DFT results

We ran DFT-LDA on wz-AlN with a cation-site Sc concentration of 33.3% ((0001) layer, -3% biaxial strain, one quasi-random Al32Sc16N48 structure, lowest polarization-inversion path found with no constraint on the path, 48 formula units) (remark: not checked against measurements) and found that its polarization reversal barrier is 73.8 meV per formula unit. We ran r2SCAN+rVV10 on the etch step *Ru + *Br → RuBr(g) (the Ru is an adatom, and takes Br from the terrace) on Ru(0001) whose terrace holds 1.0 Br atoms per nm² (surface unit cell of 1.01 nm²) (remark: not checked against measurements; a structure isn't fully relaxed) and found that its reaction energy with the products still adsorbed is 0.38 eV. When a vacuum-separated HfO2 (011) slab containing 8 cation layers and constructed from the monoclinic structure (space group P21/c) (3 O adsorbed as peroxide per 37 Å² cell on each surface) is calculated with r2SCAN+rVV10 (remark: not checked against measurements), the effective coordination number CN_eff for cation plane 1, starting from the termination with the higher vacuum level is 7.2, the effective coordination number CN_eff for cation plane 2, starting from the termination with the higher vacuum level is 6.5, the effective coordination number CN_eff for cation plane 3, starting from the termination with the higher vacuum level is 6.8, the effective coordination number CN_eff for cation plane 4, starting from the termination with the higher vacuum level is 6.7, the effective coordination number CN_eff for cation plane 5, starting from the termination with the higher vacuum level is 6.7 and the effective coordination number CN_eff for cation plane 6, starting from the termination with the higher vacuum level is 6.8. We ran r2SCAN on r2SCAN+rVV10 geometries on a Cl atom (bonded to 3 W of the surface) of the adsorbed product of the step MoOCl4 → MoOCl3* + Cl* on adsorbate-free W (110) facet (coverage = 0.88/nm2) (remark: not fully relaxed in its magnetic state; the product may have lower forms) and found that its atoms-in-molecules (AIM) charge on Cl in the ground state is -0.63 e, its QTAIM charge of Cl in the presence of the core hole, including the hole's charge is -0.12 e and its ΔN_Bader of the adsorbate (core-hole state minus ground state, overestimates charge transfer) is 0.52.